DFT results

| Compound | Symmetry | Case | Theory | Result |
|---|---|---|---|---|
| Cr$_4$N | Fdd2 | - | r2SCAN meta-GGA | mean density of states in a window of roughly ±0.2 eV centred on E$_F$ 0.965 states/eV per atom |
| Sn$_2$KI$_5$ | Fmmm | Al substituting for Sn (Al$_{\mathrm{Sn}}$), on 1 of 8 sublattice sites | r2SCAN meta-GGA | substitution energy 0.64 eV |